{"formula": "alpha-Al2O3", "sg": "R-3c, no. 167", "case": "Hf dopant on an Al site neighboring an O monovacancy (HfAl–VO), defect charge 0, electron spin 1/2, point symmetry ~C1", "xc": "hybrid DFT (HSE06)", "net unpaired spin on all aluminum atoms combined [electrons]": 0.24, "net unpaired spin on all hafnium atoms combined [electrons]": 0.53, "net unpaired spin on all oxygen atoms combined [electrons]": 0.23}
{"formula": "2H-AlN", "case": "Ti dopant on an Al site neighboring a Zr dopant on an Al site (TiAl–ZrAl), Q = +1, S = 1/2, point group ~Cs", "xc": "PBEsol on HSE06 geometries", "net unpaired spin on all aluminum atoms combined [electrons]": 0.08, "net unpaired spin on all nitrogen atoms combined [electrons]": 0.15, "net unpaired spin on all titanium atoms combined [electrons]": 0.66, "net unpaired spin on all zirconium atoms combined [electrons]": 0.10}
{"formula": "alpha-quartz GeO2", "sg": "P3121, no. 152", "case": "Al dopant on a Ge site neighboring a P dopant on a Ge site (AlGe–PGe), defect charge +1, electron spin 1/2, point symmetry ~C1", "xc": "hybrid DFT (HSE06)", "remark": "HSE06, which gave the structure, may spread the hole too far", "net unpaired spin on all aluminum atoms combined [electrons]": -0.01, "net unpaired spin on all germanium atoms combined [electrons]": -0.01, "net unpaired spin on all oxygen atoms combined [electrons]": 1.02, "net unpaired spin on all phosphorus atoms combined [electrons]": 0.00}
{"formula": "hexagonal GaN", "case": "Al dopant on a Ga site neighboring a Ca dopant on a Ga site (AlGa–CaGa), defect charge 0, electron spin 1/2, point symmetry ~C1", "xc": "hybrid DFT (HSE06)", "net unpaired spin on all aluminum atoms combined [electrons]": 0.00, "net unpaired spin on all calcium atoms combined [electrons]": 0.04, "net unpaired spin on all gallium atoms combined [electrons]": -0.02, "net unpaired spin on all nitrogen atoms combined [electrons]": 0.98}
{"formula": "m-ZrO2", "case": "Al dopant on a Zr site neighboring a Cl dopant on an O site (AlZr–ClO), S = 1/2 center of charge +1 and roughly C1 symmetry, on the O site coordinated by 3 Zr at 2.09 Å on average", "xc": "r2SCAN on HSE06 geometries", "remark": "this charge is never the stable one", "net unpaired spin on all aluminum atoms combined [electrons]": 0.00, "net unpaired spin on all chlorine atoms combined [electrons]": 0.06, "net unpaired spin on all oxygen atoms combined [electrons]": 0.98, "net unpaired spin on all zirconium atoms combined [electrons]": -0.03}
{"formula": "MgO", "sg": "Fm-3m, no. 225", "case": "Al dopant on a Mg site neighboring a Mg monovacancy (AlMg–VMg), +1 charge state, total spin 1, close to C2v", "xc": "hybrid DFT (HSE06)", "net unpaired spin on all aluminum atoms combined [electrons]": 0.00, "net unpaired spin on all magnesium atoms combined [electrons]": -0.03, "net unpaired spin on all oxygen atoms combined [electrons]": 2.03}
{"formula": "HfZrO4", "sg": "Pc", "case": "Al on Zr's site next to C on O's site, polar orthorhombic phase, Hf and Zr in alternate (001) planes, charge 0, spin 1/2, on the O site with 1 Hf and 2 Zr at a mean 2.11 Å, about C1 symmetry", "xc": "PBEsol on HSE06 geometries", "net unpaired spin on all aluminum atoms combined [electrons]": 0.01, "net unpaired spin on all carbon atoms combined [electrons]": 0.70, "net unpaired spin on all hafnium atoms combined [electrons]": 0.03, "net unpaired spin on all oxygen atoms combined [electrons]": 0.23, "net unpaired spin on all zirconium atoms combined [electrons]": 0.03}
{"formula": "antiferrodistortive TiSrO3", "case": "Al dopant on a Ti site neighboring a F dopant on an O site (AlTi–FO), charge state +1, S = 1/2, at the O site coordinated by 4 Sr and 2 Ti at an average distance of 2.49 Å, approximately C1 symmetry", "xc": "hybrid DFT (HSE06)", "remark": "some of the distortion may be the host's own", "net unpaired spin on all aluminum atoms combined [electrons]": -0.01, "net unpaired spin on all fluorine atoms combined [electrons]": 0.00, "net unpaired spin on all oxygen atoms combined [electrons]": 1.05, "net unpaired spin on all strontium atoms combined [electrons]": -0.01, "net unpaired spin on all titanium atoms combined [electrons]": -0.03}
{"formula": "h-BN", "sg": "P63/mmc, no. 194", "case": "Al dopant on a B site neighboring a B-on-N antisite (AlB–BN), experimental lattice parameters, q = +1, S = 1/2, approximately Cs symmetry", "xc": "r2SCAN on HSE06 geometries", "net unpaired spin on all aluminum atoms combined [electrons]": 0.12, "net unpaired spin on all boron atoms combined [electrons]": 0.56, "net unpaired spin on all nitrogen atoms combined [electrons]": 0.32}